DFT results

| Crystal | Symmetry | Case | Method | Result | measured |
|---|---|---|---|---|---|
| MgNiO2 | R-3m | +1.2% biaxial strain in the (0001) plane | PBEsol | lattice constant a 3.015 Å; lattice constant c 14.04 Å; density 5.184 g/cm³; mean distance to the nearest neighbour 2.097 Å; shortest distance from Ni to its first shell of neighbours 2.096 Å; longest distance from Ni to its first shell of neighbours 2.096 Å | - |
| 4H-ZnS | P63mc | +1.5% biaxial strain in the (0001) plane | PBEsol | lattice constant a 3.844 Å; lattice constant c 12.28 Å; density 4.120 g/cm³; mean distance to the nearest neighbour 2.328 Å; shortest distance from Zn to its first shell of neighbours 2.325 Å; longest distance from Zn to its first shell of neighbours 2.341 Å | unstrained ZnS (4H, P63mc): a = 3.823, c = 12.52 Å; unstrained ZnS (α (hexagonal), P63mc): density = 4.09 g/cm³ (theoretical density) |